## O vacancy with extra F near the As-terminated In₀.₅Ga₀.₅As(001)/Al₂O₃ interface, 2.8 Å into the amorphous Al2O3 from interface 1, the upper As-terminated (001) face of In0.5Ga0.5As against Al2O3
HSE results
remark: one site in one model; shallow levels aren't counted
thermodynamically stable charge state for all Fermi levels in the In₀.₅Ga₀.₅As gap: 1 e